Relaxed structures from a DFT study of interstitial H in a stack of amorphous ZrO2 between TiN(001) electrodes with 5.2 more O per nm²

They can include metastable forms and reference structures, such as a clean host or a free molecule. Learned potentials proposed many of the starting structures, and made any amorphous part.

A periodic cell (HN65O116Ti65Zr52), relaxed in r2SCAN:
299
Lattice="10.79 0 0 0 10.79 0 -0.3467 -0.4592 28.3002" pbc="T T T"
Ti 5.043 5.851 0.031
Ti 2.515 7.528 0.041
Ti 6.689 8.278 0.031
N 10.402 0.416 0.091
N 7.934 2.07 0.106
N 1.295 2.948 0.14
N 5.455 3.746 0.149
N 9.614 4.556 0.149
N 2.931 5.454 0.114
N 7.113 6.234 0.144
N 0.459 7.154 0.098
N 8.769 8.718 0.137
N 6.261 10.378 0.11
N 3.772 1.265 0.216
N 4.59 7.892 0.238
Ti 4.189 9.938 0.163
N 2.137 9.532 0.253
N 10.01 2.493 2.14
N 8.352 0.01 2.154
Ti 10.429 0.407 2.161
N 1.697 0.852 2.183
Ti 3.748 1.289 2.232
N 5.857 1.673 2.163
Ti 7.953 2.085 2.194
Ti 1.273 2.89 2.205
N 3.355 3.348 2.152
Ti 5.453 3.752 2.221
N 7.52 4.154 2.175
Ti 9.596 4.576 2.175
N 0.868 5.012 2.171
Ti 2.928 5.403 2.228
N 5.026 5.819 2.179
Ti 7.125 6.225 2.235
N 9.187 6.655 2.178
Ti 0.435 7.118 2.175
N 2.525 7.49 2.174
N 6.7 8.312 2.185
Ti 8.801 8.749 2.183
N 0.042 9.161 2.22
N 4.197 9.978 2.232
Ti 6.298 10.392 2.235
Ti 4.618 7.877 2.258
Ti 2.074 9.593 2.259
N 9.542 4.5 4.237
N 0.51 7.159 4.249
Ti 8.352 0.021 4.318
N 10.423 0.431 4.305
N 3.775 1.263 4.344
Ti 5.863 1.671 4.301
N 7.928 2.084 4.297
Ti 10 2.487 4.298
N 1.286 2.932 4.327
Ti 3.365 3.344 4.324
N 5.441 3.747 4.319
Ti 7.516 4.15 4.325
Ti 0.852 5.02 4.345
N 2.935 5.412 4.329
Ti 5.027 5.83 4.311
N 7.116 6.241 4.337
Ti 9.2 6.646 4.326
Ti 2.533 7.496 4.333
Ti 6.693 8.317 4.293
N 8.762 8.722 4.32
Ti 4.202 9.978 4.305
N 6.278 10.39 4.327
Ti 1.695 0.839 4.37
N 4.616 7.905 4.354
Ti 0.043 9.162 4.369
N 2.124 9.57 4.362
H 10.411 5.831 5.373
N 8.338 0.021 6.443
Ti 10.423 0.448 6.431
Ti 7.937 2.081 6.394
N 10.011 2.508 6.439
Ti 1.29 2.919 6.439
Ti 5.422 3.751 6.409
Ti 9.609 4.595 6.443
Ti 2.946 5.424 6.438
Ti 6.231 10.382 6.441
N 1.714 0.846 6.496
Ti 3.798 1.242 6.462
N 5.859 1.684 6.454
N 3.365 3.333 6.484
N 7.517 4.161 6.456
N 5.028 5.822 6.461
Ti 7.124 6.255 6.455
Ti 0.392 7.038 6.451
N 2.528 7.488 6.486
Ti 4.657 7.916 6.467
N 6.684 8.318 6.471
Ti 8.712 8.717 6.452
N 0.045 9.14 6.481
Ti 2.173 9.572 6.457
N 4.201 9.971 6.463
N 0.944 4.949 6.563
N 9.099 6.704 6.575
N 9.592 4.539 8.444
N 10.392 0.452 8.452
N 3.817 1.267 8.506
N 7.942 2.083 8.482
N 5.424 3.756 8.481
N 2.966 5.43 8.521
N 7.096 6.181 8.524
N 0.419 7.071 8.536
N 4.621 7.876 8.455
N 8.754 8.787 8.474
N 6.257 10.43 8.459
N 1.275 2.907 8.607
Ti 7.548 4.099 8.648
Ti -0.013 9.142 8.635
N 2.171 9.577 8.641
Ti 8.33 0.063 8.674
Ti 1.708 0.841 8.678
Ti 3.392 3.351 8.724
Ti 0.849 5.034 8.739
Ti 2.565 7.482 8.7
Ti 5.815 1.73 8.783
Ti 9.999 2.5 8.834
Ti 5.018 5.794 8.756
Ti 9.049 6.702 9.014
Ti 6.716 8.31 9.058
Ti 4.41 9.923 9.109
O 5.63 8.997 10.445
O 8.129 0.097 10.491
O 1.515 0.843 10.51
O 7.622 3.896 10.502
O 7.794 7.648 10.454
O 2.678 7.673 10.547
O 0.014 9.274 10.471
O 5.898 1.927 10.6
O 3.294 3.258 10.582
O 0.953 4.872 10.581
O 5.144 5.869 10.572
O 9.315 5.893 10.65
O 10.014 2.526 10.663
O 3.864 10.512 10.853
Zr 2.015 9.621 11.149
Zr 1.339 2.878 11.307
Zr 7.279 5.681 11.539
Zr 7.889 1.993 11.643
Zr 9.136 9.471 11.873
Zr 3.887 6.696 12.114
Zr 10.594 5.735 12.238
Zr 4.62 2.77 12.253
Zr 5.418 9.916 12.333
O 9.242 0.58 12.549
O 10.115 7.725 12.455
O 7.294 9.071 12.526
O 6.199 4.065 12.609
O 2.57 1.968 12.704
O 3.74 8.665 12.717
O 6.01 6.72 12.839
O 6.152 1.02 12.864
O 3.669 4.7 12.915
O 1.78 6.704 12.864
O 1.063 9.95 12.87
O 0.851 4.061 12.985
O 8.687 5.271 13.037
O 8.343 2.612 13.545
O 4.008 0.017 13.941
O 9.237 9.314 14.145
Zr 2.037 0.642 14.187
Zr 0.388 8.27 14.157
O 4.695 2.799 14.281
Zr 2.08 5.244 14.339
O 3.943 6.637 14.274
Zr 5.352 5.008 14.426
Zr 7.38 8.033 14.424
O 5.792 9.189 14.423
O 0.088 6.144 14.473
Zr 9.103 0.876 14.562
O 0.256 1.474 14.638
Zr 8.37 4.221 14.932
O 7.089 6.068 15.007
Zr 3.83 8.723 14.954
Zr 5.399 1.063 15.121
O 1.945 9.447 15.142
O 7.331 0.769 15.723
O 6.625 3.778 15.794
O 2.418 1.51 15.981
O 9.251 2.61 16.001
O 1.037 4.204 16.011
O 2.118 6.678 15.95
O -0.181 8.115 16.064
O 4.283 4.921 16.255
O 9.734 0.037 16.453
O 9.146 5.401 16.48
O 7.349 8.217 16.538
O 4.518 10.296 16.46
Zr 0.53 2.335 16.621
O 4.59 7.734 16.583
Zr 0.237 6.145 16.698
O 4.825 1.997 16.82
Zr 3.393 6.352 17.545
Zr 8.383 1.048 17.628
Zr 5.469 3.701 17.642
Zr 0.044 9.447 17.603
O 1.094 0.438 17.801
Zr 8.041 6.593 17.755
Zr 5.671 9.044 17.786
Zr 3.279 0.985 17.896
O 9.957 7.428 18.242
O 9.954 2.241 18.433
O 1.423 5.925 18.409
O 6.931 -0.14 18.467
O 1.885 2.651 18.491
O 7.21 2.658 18.455
O 1.789 8.744 18.495
O 6.58 5.415 18.564
O 4.015 4.809 18.733
O 4.445 10.288 19.016
O 9.635 10.355 19.035
O 4.424 7.62 19.051
O 7.135 7.971 19.116
O 4.438 2.246 19.193
O 9.221 5.28 19.194
Zr 0.409 1.214 19.705
O 2.355 0.412 19.94
Zr 2.911 3.671 20.011
Zr 8.171 3.737 19.973
Zr 0.053 6.526 19.971
Zr 3.029 9.059 20.025
Zr 5.932 0.913 20.166
Zr 5.888 6.691 20.432
Zr 8.204 9.373 20.503
O 8.004 0.707 20.757
O 10.003 8.22 20.756
O 6.441 2.749 20.982
O 1.647 7.652 21.014
O 6.212 9.761 20.993
O 1.289 2.578 21.1
O 1.732 5.102 21.092
O 9.514 2.887 21.233
O 7.222 5.109 21.236
O 4.546 5.327 21.361
O 0.209 0.245 21.596
O 10.021 5.588 21.644
O 7.282 7.587 21.616
O 4.364 7.838 21.602
O 3.685 2.949 21.695
O 4.663 0.655 21.821
Zr 2.638 1.109 21.994
O 2.724 9.786 21.989
Zr 2.873 6.354 22.34
Zr 0.495 8.95 22.33
Zr 5.567 3.793 22.435
Zr 0.291 4.042 22.406
Zr 9.044 1.143 22.5
O 8.9 9.749 22.454
Zr 5.011 9.568 22.663
Zr 8.26 6.215 22.76
O 7.729 2.394 23.498
O 9.99 7.643 23.553
O 1.92 7.76 23.579
O 10.401 2.506 23.683
O 6.699 5.111 23.738
O 2.124 1.815 23.842
O 1.468 5.15 23.791
O 9.533 4.95 24.047
O 3.979 5.693 23.986
O 6.616 9.936 23.973
O 1.047 10.097 24.023
O 4.879 2.872 24.066
O 7.527 7.403 24.306
O 3.95 -0.212 24.37
O 9.427 0.294 24.426
O 4.652 8.228 24.397
Zr 8.604 9.187 24.486
Zr 8.629 3.326 24.94
Zr 5.705 6.531 24.928
Zr 0.463 1.06 24.97
Zr 2.453 9.031 25.063
Zr 3.797 1.751 25.167
Zr -0.236 6.436 25.267
Zr 2.73 5.162 25.578
Zr 5.648 9.805 25.786
O 9.966 8.272 26.02
O 1.991 7.093 26.207
O 2.011 1.14 26.327
O 9.822 2.179 26.299
O 0.695 4.772 26.319
O 7.757 10.077 26.33
O 5.327 1.007 26.412
O 3.166 3.35 26.363
O 7.231 3.642 26.351
O 4.621 5.609 26.444
O 8.974 5.904 26.405
O 6.178 7.88 26.493
O 0.846 9.937 26.52
O 3.76 9.407 26.616
Ti -0.232 8.807 27.766
Ti 1.441 0.327 27.966
Ti 7.157 3.683 28.117
Ti 7.977 10.315 28.127
Ti 9.68 2.061 28.164
Ti 0.536 4.538 28.153
Ti 8.822 6.206 28.165
Ti 5.499 1.238 28.289
Ti 2.983 2.896 28.269

A periodic cell (HN65O116Ti65Zr52), relaxed in r2SCAN:
299
Lattice="10.79 0 0 0 10.79 0 -0.3467 -0.4592 28.3002" pbc="T T T"
Ti 5.055 5.846 0.023
Ti 2.512 7.533 0.013
Ti 6.691 8.281 0.029
N 10.401 0.421 0.092
N 7.936 2.073 0.11
N 1.294 2.946 0.136
N 5.459 3.746 0.143
N 2.935 5.457 0.113
N 7.109 6.232 0.135
N 0.458 7.157 0.09
N 8.769 8.724 0.127
N 6.26 10.38 0.108
N 3.772 1.264 0.214
N 9.62 4.559 0.153
N 4.583 7.892 0.24
Ti 4.19 9.94 0.163
N 2.139 9.523 0.256
N 10.012 2.5 2.147
N 3.361 3.344 2.141
N 8.353 0.017 2.154
Ti 10.429 0.413 2.162
N 1.696 0.848 2.18
Ti 3.747 1.277 2.231
N 5.86 1.673 2.16
Ti 7.962 2.092 2.194
Ti 1.273 2.891 2.208
Ti 5.469 3.749 2.219
N 7.531 4.158 2.175
Ti 9.595 4.581 2.184
N 0.874 5.015 2.165
Ti 2.927 5.398 2.205
N 5.029 5.819 2.173
Ti 7.13 6.23 2.229
N 9.181 6.66 2.153
Ti 0.426 7.118 2.171
N 2.517 7.481 2.19
N 6.693 8.316 2.178
Ti 8.791 8.752 2.181
N 0.038 9.164 2.217
N 4.195 9.975 2.233
Ti 6.296 10.399 2.233
Ti 4.611 7.878 2.256
Ti 2.069 9.588 2.259
N 3.025 5.359 4.25
N 0.374 7.132 4.245
Ti 8.346 0.019 4.314
N 10.42 0.436 4.305
N 3.781 1.261 4.343
Ti 5.866 1.675 4.3
N 7.935 2.093 4.301
Ti 10.011 2.497 4.305
N 1.287 2.936 4.326
Ti 3.367 3.326 4.32
N 5.447 3.747 4.312
Ti 7.522 4.161 4.327
N 9.601 4.585 4.309
Ti 0.884 5.027 4.345
Ti 5.043 5.826 4.305
N 7.107 6.24 4.333
Ti 9.166 6.666 4.294
Ti 6.699 8.318 4.289
N 8.756 8.737 4.309
Ti 4.197 9.983 4.306
N 6.274 10.39 4.325
Ti 1.698 0.847 4.367
Ti 2.505 7.471 4.364
N 4.605 7.901 4.352
Ti 0.033 9.164 4.365
N 2.119 9.558 4.369
H 1.689 6.255 5.393
N 8.341 0.021 6.441
Ti 10.424 0.454 6.432
Ti 7.936 2.086 6.398
N 10.001 2.503 6.447
Ti 1.277 2.923 6.435
Ti 5.432 3.753 6.402
Ti 2.924 5.448 6.421
Ti 7.124 6.249 6.435
N 9.17 6.657 6.448
Ti 0.42 7.046 6.449
Ti 8.718 8.717 6.43
Ti 6.238 10.385 6.439
N 1.712 0.85 6.495
Ti 3.796 1.242 6.461
N 5.857 1.684 6.452
N 3.356 3.346 6.473
N 7.513 4.158 6.459
Ti 9.595 4.582 6.453
N 5.023 5.827 6.454
Ti 4.658 7.924 6.476
N 6.693 8.316 6.464
N 0.049 9.146 6.479
Ti 2.184 9.576 6.477
N 4.209 9.98 6.465
N 0.83 4.93 6.564
N 2.583 7.565 6.572
N 10.389 0.453 8.453
N 3.815 1.274 8.504
N 7.94 2.083 8.484
N 5.421 3.759 8.478
N 9.579 4.551 8.46
N 2.962 5.43 8.508
N 7.112 6.184 8.509
N 0.395 7.066 8.538
N 4.643 7.876 8.466
N 8.758 8.773 8.458
N 6.262 10.432 8.456
N 1.271 2.912 8.607
Ti -0.025 9.138 8.633
Ti 8.328 0.062 8.671
Ti 1.71 0.848 8.682
Ti 3.387 3.362 8.717
Ti 7.543 4.104 8.651
Ti 0.834 5.032 8.739
Ti 2.577 7.484 8.691
N 2.172 9.588 8.651
Ti 5.809 1.734 8.781
Ti 9.996 2.497 8.837
Ti 5.023 5.796 8.751
Ti 9.065 6.685 9.036
Ti 6.729 8.304 9.055
Ti 4.421 9.919 9.117
O 5.645 9.006 10.445
O 8.13 0.091 10.488
O 1.515 0.849 10.512
O 7.615 3.897 10.505
O 7.804 7.647 10.455
O 0.01 9.276 10.467
O 5.895 1.927 10.599
O 3.292 3.266 10.578
O 0.947 4.876 10.582
O 5.15 5.871 10.569
O 2.683 7.678 10.553
O 10.012 2.526 10.664
O 9.309 5.886 10.669
O 3.868 10.511 10.856
Zr 2.017 9.619 11.142
Zr 1.341 2.882 11.305
Zr 7.888 1.99 11.642
Zr 7.276 5.677 11.55
Zr 9.137 9.467 11.873
Zr 3.886 6.697 12.112
Zr 4.618 2.772 12.252
Zr 10.598 5.733 12.25
Zr 5.424 9.915 12.334
O 9.24 0.577 12.547
O 10.125 7.725 12.453
O 7.297 9.064 12.529
O 6.202 4.065 12.615
O 2.574 1.97 12.701
O 3.752 8.663 12.723
O 6.01 6.716 12.847
O 6.158 1.02 12.863
O 3.672 4.7 12.913
O 1.783 6.703 12.867
O 1.067 9.948 12.867
O 0.858 4.059 12.987
O 8.686 5.275 13.05
O 8.347 2.612 13.542
O 4.01 0.018 13.941
O 9.242 9.311 14.145
Zr 2.038 0.641 14.182
Zr 0.395 8.27 14.156
O 4.695 2.797 14.28
Zr 2.087 5.243 14.345
O 3.942 6.635 14.276
Zr 5.353 5.011 14.427
Zr 7.383 8.035 14.43
O 5.798 9.195 14.429
O 0.093 6.143 14.476
Zr 9.105 0.877 14.56
O 0.258 1.473 14.635
Zr 8.37 4.218 14.935
O 7.087 6.073 15.021
Zr 3.834 8.723 14.954
Zr 5.401 1.063 15.12
O 1.949 9.446 15.14
O 7.333 0.77 15.722
O 6.624 3.776 15.794
O 2.418 1.507 15.98
O 9.254 2.61 16
O 1.04 4.202 16.012
O 2.121 6.678 15.954
O -0.178 8.114 16.064
O 4.28 4.919 16.254
O 9.736 0.037 16.452
O 9.149 5.399 16.48
O 7.354 8.223 16.543
O 4.517 10.296 16.462
Zr 0.533 2.333 16.619
O 4.595 7.732 16.583
Zr 0.239 6.145 16.7
O 4.825 1.996 16.819
Zr 3.395 6.352 17.546
Zr 8.384 1.047 17.627
Zr 5.469 3.699 17.642
Zr 0.044 9.445 17.603
O 1.095 0.436 17.802
Zr 8.04 6.591 17.75
Zr 5.672 9.045 17.788
Zr 3.28 0.983 17.895
O 9.958 7.426 18.242
O 9.955 2.24 18.432
O 1.425 5.924 18.411
O 6.931 -0.14 18.467
O 1.886 2.65 18.491
O 7.212 2.659 18.453
O 1.787 8.741 18.499
O 6.579 5.415 18.562
O 4.016 4.808 18.734
O 4.445 10.286 19.017
O 9.633 10.353 19.034
O 4.423 7.62 19.052
O 7.135 7.969 19.117
O 4.438 2.244 19.192
O 9.221 5.279 19.194
Zr 0.41 1.213 19.706
O 2.355 0.411 19.941
Zr 2.91 3.671 20.01
Zr 8.172 3.736 19.972
Zr 0.053 6.525 19.971
Zr 3.028 9.058 20.027
Zr 5.932 0.913 20.166
Zr 5.888 6.69 20.432
Zr 8.204 9.373 20.503
O 8.004 0.707 20.757
O 10.001 8.219 20.757
O 6.441 2.75 20.98
O 1.645 7.652 21.018
O 6.212 9.76 20.992
O 1.29 2.577 21.1
O 1.732 5.101 21.091
O 9.515 2.885 21.231
O 7.223 5.109 21.235
O 4.545 5.326 21.362
O 0.208 0.243 21.595
O 10.022 5.588 21.644
O 7.28 7.587 21.617
O 4.363 7.838 21.602
O 3.686 2.948 21.694
O 4.664 0.655 21.821
Zr 2.638 1.109 21.995
O 2.725 9.785 21.991
Zr 2.873 6.352 22.342
Zr 0.493 8.948 22.334
Zr 5.568 3.793 22.435
Zr 0.293 4.042 22.406
Zr 9.044 1.144 22.5
O 8.899 9.749 22.455
Zr 5.012 9.568 22.662
Zr 8.26 6.216 22.759
O 7.729 2.396 23.495
O 9.989 7.644 23.555
O 1.92 7.758 23.584
O 10.4 2.506 23.683
O 6.699 5.112 23.737
O 2.124 1.816 23.843
O 1.472 5.144 23.788
O 9.531 4.95 24.045
O 3.979 5.695 23.987
O 6.615 9.938 23.973
O 1.046 10.099 24.024
O 4.879 2.872 24.066
O 7.526 7.404 24.305
O 3.949 -0.211 24.369
O 9.428 0.295 24.426
O 4.652 8.229 24.396
Zr 8.602 9.189 24.487
Zr 8.626 3.327 24.94
Zr 5.705 6.533 24.926
Zr 0.462 1.063 24.972
Zr 2.456 9.036 25.06
Zr 3.798 1.751 25.165
Zr -0.251 6.431 25.275
Zr 2.728 5.16 25.577
Zr 5.648 9.807 25.786
O 9.962 8.274 26.021
O 2.002 7.095 26.219
O 2.011 1.142 26.33
O 9.821 2.181 26.299
O 0.697 4.776 26.32
O 7.756 10.082 26.328
O 5.328 1.009 26.411
O 3.167 3.351 26.361
O 7.231 3.639 26.352
O 4.621 5.609 26.442
O 8.966 5.9 26.404
O 6.175 7.882 26.492
O 0.847 9.934 26.524
O 3.76 9.41 26.616
Ti -0.243 8.803 27.768
Ti 1.436 0.325 27.968
Ti 7.162 3.685 28.117
Ti 7.977 10.316 28.127
Ti 9.687 2.064 28.165
Ti 0.526 4.536 28.157
Ti 8.819 6.209 28.173
Ti 5.5 1.243 28.288
Ti 2.982 2.881 28.261

A periodic cell (HN65O116Ti65Zr52), relaxed in r2SCAN:
299
Lattice="10.79 0 0 0 10.79 0 -0.3467 -0.4592 28.3002" pbc="T T T"
Ti 5.042 5.856 0.028
Ti 2.502 7.527 0.043
Ti 6.693 8.282 0.028
N 10.403 0.426 0.095
N 7.933 2.073 0.111
N 1.29 2.943 0.138
N 9.619 4.561 0.147
N 2.937 5.461 0.113
N 7.11 6.231 0.145
N 0.458 7.158 0.093
N 8.773 8.727 0.128
N 6.26 10.38 0.102
N 3.771 1.267 0.213
N 5.46 3.752 0.151
N 4.59 7.894 0.24
Ti 4.191 9.936 0.163
N 2.136 9.533 0.256
N 3.357 3.35 2.149
N 0.877 5.017 2.149
N 8.353 0.013 2.15
Ti 10.432 0.407 2.163
N 1.694 0.852 2.187
Ti 3.736 1.289 2.231
N 5.854 1.672 2.157
Ti 7.958 2.091 2.174
N 10.009 2.503 2.16
Ti 1.277 2.903 2.209
Ti 5.457 3.755 2.223
N 7.53 4.16 2.192
Ti 9.605 4.593 2.174
Ti 2.933 5.405 2.226
N 5.029 5.822 2.183
Ti 7.132 6.236 2.232
N 9.185 6.664 2.156
Ti 0.439 7.118 2.193
N 2.523 7.491 2.18
N 6.696 8.312 2.179
Ti 8.803 8.748 2.181
N 0.045 9.163 2.222
N 4.193 9.978 2.231
Ti 6.296 10.388 2.231
Ti 4.607 7.875 2.257
Ti 2.071 9.591 2.259
N 7.878 2.005 4.222
N 9.648 4.666 4.237
Ti 8.346 0.005 4.312
N 10.423 0.444 4.307
N 3.778 1.263 4.344
Ti 5.849 1.671 4.298
Ti 9.989 2.516 4.327
N 1.281 2.927 4.327
Ti 3.359 3.347 4.32
N 5.453 3.757 4.321
Ti 0.884 5.018 4.318
N 2.949 5.42 4.328
Ti 5.022 5.831 4.315
N 7.11 6.235 4.336
Ti 9.19 6.678 4.297
N 0.462 7.086 4.323
Ti 2.522 7.496 4.337
Ti 6.701 8.327 4.29
N 8.762 8.735 4.314
Ti 4.202 9.974 4.304
N 6.271 10.39 4.321
Ti 1.706 0.851 4.371
Ti 7.552 4.142 4.353
N 4.618 7.904 4.353
Ti 0.039 9.148 4.372
N 2.117 9.57 4.367
H 8.766 3.332 5.356
N 8.344 0.03 6.436
Ti 10.432 0.449 6.443
N 5.865 1.691 6.446
Ti 7.953 2.11 6.394
Ti 1.288 2.922 6.439
Ti 5.431 3.758 6.418
Ti 9.591 4.582 6.444
Ti 2.951 5.431 6.428
Ti 0.408 7.067 6.447
Ti 8.723 8.718 6.433
Ti 6.239 10.383 6.435
N 1.721 0.846 6.5
Ti 3.795 1.249 6.461
N 10.079 2.47 6.536
N 3.362 3.345 6.482
N 7.449 4.213 6.534
N 0.875 5 6.474
N 5.025 5.834 6.465
Ti 7.121 6.256 6.452
N 9.164 6.659 6.455
N 2.533 7.494 6.492
Ti 4.657 7.925 6.469
N 6.69 8.319 6.464
N 0.052 9.149 6.484
Ti 2.18 9.572 6.464
N 4.205 9.978 6.461
N 9.599 4.567 8.448
N 10.396 0.442 8.462
N 3.819 1.272 8.505
N 7.938 2.084 8.481
N 5.417 3.762 8.492
N 2.957 5.433 8.511
N 7.11 6.206 8.53
N 0.408 7.066 8.54
N 4.622 7.878 8.457
N 8.76 8.776 8.459
N 6.263 10.431 8.455
N 1.285 2.921 8.608
Ti -0.023 9.145 8.635
N 2.175 9.578 8.641
Ti 8.327 0.066 8.669
Ti 1.724 0.841 8.679
Ti 3.39 3.359 8.728
Ti 7.543 4.113 8.652
Ti 0.845 5.038 8.747
Ti 2.564 7.484 8.698
Ti 5.817 1.735 8.785
Ti 10.009 2.495 8.816
Ti 5.018 5.804 8.757
Ti 9.078 6.688 9.036
Ti 6.742 8.304 9.066
Ti 4.424 9.916 9.111
O 5.641 8.998 10.444
O 8.129 0.09 10.484
O 1.52 0.844 10.509
O 7.623 3.898 10.514
O 2.676 7.67 10.547
O 7.825 7.671 10.471
O 0.015 9.271 10.47
O 5.903 1.925 10.601
O 3.295 3.265 10.585
O 0.947 4.88 10.578
O 5.147 5.877 10.575
O 10.017 2.523 10.659
O 9.308 5.885 10.67
O 3.868 10.506 10.851
Zr 2.016 9.618 11.147
Zr 1.338 2.876 11.304
Zr 7.904 1.989 11.632
Zr 7.276 5.677 11.553
Zr 9.127 9.454 11.867
Zr 3.884 6.695 12.118
Zr 4.623 2.769 12.257
Zr 10.596 5.732 12.253
Zr 5.416 9.916 12.336
O 9.239 0.567 12.544
O 10.126 7.723 12.452
O 7.286 9.072 12.535
O 6.198 4.07 12.62
O 2.571 1.966 12.7
O 3.74 8.662 12.718
O 6.145 1.02 12.866
O 3.671 4.699 12.919
O 1.783 6.697 12.864
O 6.013 6.721 12.852
O 1.069 9.948 12.87
O 0.855 4.058 12.983
O 8.684 5.279 13.054
O 8.35 2.609 13.536
O 4.004 0.014 13.942
O 9.236 9.304 14.143
Zr 2.034 0.642 14.184
Zr 0.387 8.272 14.159
O 4.69 2.795 14.282
Zr 2.084 5.242 14.345
O 3.94 6.636 14.278
Zr 5.349 5.008 14.433
Zr 7.372 8.03 14.43
O 5.787 9.191 14.43
O 0.092 6.144 14.473
Zr 9.102 0.87 14.556
O 0.253 1.472 14.634
Zr 8.365 4.212 14.936
O 7.081 6.068 15.029
Zr 3.825 8.722 14.958
Zr 5.397 1.059 15.12
O 1.94 9.447 15.145
O 7.33 0.765 15.718
O 6.62 3.769 15.795
O 2.414 1.508 15.981
O 9.248 2.605 15.999
O 1.036 4.201 16.011
O 2.118 6.677 15.954
O -0.184 8.111 16.065
O 4.276 4.916 16.257
O 9.734 0.033 16.449
O 9.147 5.394 16.478
O 7.348 8.221 16.541
O 4.511 10.294 16.463
Zr 0.528 2.331 16.619
O 4.588 7.731 16.584
Zr 0.235 6.143 16.699
O 4.821 1.993 16.819
Zr 3.391 6.35 17.548
Zr 8.382 1.043 17.623
Zr 5.465 3.695 17.645
Zr 0.043 9.444 17.603
Zr 8.036 6.588 17.747
O 1.092 0.435 17.802
Zr 5.669 9.042 17.787
Zr 3.276 0.981 17.895
O 9.954 7.424 18.241
O 9.952 2.237 18.43
O 1.421 5.921 18.41
O 6.928 -0.143 18.464
O 1.883 2.648 18.492
O 7.209 2.655 18.452
O 1.787 8.739 18.496
O 6.578 5.412 18.562
O 4.015 4.808 18.737
O 4.443 10.285 19.017
O 9.631 10.351 19.032
O 4.422 7.617 19.053
O 7.133 7.966 19.114
O 4.436 2.243 19.191
O 9.219 5.277 19.192
Zr 0.407 1.214 19.705
O 2.352 0.409 19.94
Zr 2.909 3.667 20.01
Zr 8.172 3.733 19.97
Zr 0.051 6.522 19.969
Zr 3.027 9.056 20.026
Zr 5.931 0.909 20.163
Zr 5.888 6.686 20.431
Zr 8.202 9.368 20.5
O 8.001 0.702 20.755
O 10.001 8.216 20.756
O 6.44 2.747 20.976
O 1.645 7.649 21.014
O 6.21 9.756 20.991
O 1.29 2.575 21.1
O 1.734 5.099 21.09
O 9.517 2.879 21.225
O 7.224 5.104 21.237
O 4.55 5.324 21.366
O 0.204 0.241 21.595
O 10.022 5.584 21.643
O 7.282 7.583 21.613
O 4.364 7.834 21.602
O 3.687 2.945 21.693
O 4.665 0.652 21.82
Zr 2.64 1.107 21.992
O 2.724 9.783 21.989
Zr 2.874 6.349 22.341
Zr 0.493 8.944 22.331
Zr 5.572 3.788 22.434
Zr 0.295 4.04 22.406
Zr 9.044 1.139 22.494
O 8.898 9.745 22.453
Zr 5.01 9.565 22.662
Zr 8.261 6.213 22.758
O 7.724 2.396 23.486
O 9.989 7.641 23.554
O 1.921 7.756 23.578
O 10.395 2.505 23.68
O 6.706 5.103 23.744
O 2.121 1.813 23.838
O 1.474 5.141 23.788
O 9.534 4.949 24.044
O 3.98 5.695 23.989
O 6.614 9.936 23.972
O 1.044 10.092 24.024
O 4.877 2.87 24.065
O 7.524 7.404 24.3
O 3.949 -0.213 24.369
O 9.423 0.295 24.422
O 4.651 8.228 24.398
Zr 8.602 9.185 24.484
Zr 8.621 3.33 24.927
Zr 5.706 6.529 24.927
Zr 0.461 1.057 24.964
Zr 2.453 9.027 25.062
Zr 3.792 1.751 25.165
Zr -0.244 6.433 25.276
Zr 2.727 5.163 25.58
Zr 5.645 9.805 25.784
O 9.964 8.275 26.019
O 1.992 7.096 26.209
O 2.006 1.141 26.322
O 9.816 2.182 26.293
O 0.697 4.776 26.321
O 7.755 10.081 26.326
O 5.325 1.009 26.409
O 3.166 3.35 26.364
O 7.231 3.638 26.35
O 4.622 5.61 26.444
O 8.966 5.906 26.404
O 6.178 7.88 26.49
O 0.842 9.939 26.522
O 3.758 9.408 26.616
Ti -0.237 8.81 27.765
Ti 1.442 0.331 27.964
Ti 9.696 2.069 28.147
Ti 7.155 3.693 28.112
Ti 7.975 10.315 28.124
Ti 0.533 4.547 28.163
Ti 8.834 6.213 28.172
Ti 5.49 1.239 28.284
Ti 2.984 2.901 28.272
